Simulation summary

| compound | symmetry | case | theory | result |
|---|---|---|---|---|
| InAs | - | F_As, neutral charge state, relaxed off-site F, interstitial-vacancy-like configuration | HSE06 hybrid DFT | interatomic distance from F to each of its 2 nearest In among the neighbours of F and of its original site 2.24 Å; distance r(F–In) to the 3rd–4th nearest In (counting atoms neighbouring F or its initial position) 3.20 Å |
| bixbyite In2O3 | Ia-3 | F on O's site, charge +1 | HSE06 hybrid DFT | d(F–In) to the closest In atom 2.22 Å; bond-stretching force constant k between F and its nearest In neighbor 2.7 eV/Å²; d(F–In) for the 2nd closest In atom 2.29 Å; F–In stretching force constant for the 2nd nearest In atom 1.4 eV/Å²; 3rd shortest F–In interatomic distance 2.37 Å; F–In bond-stretching force constant k (3rd closest In atom) 0.4 eV/Å² |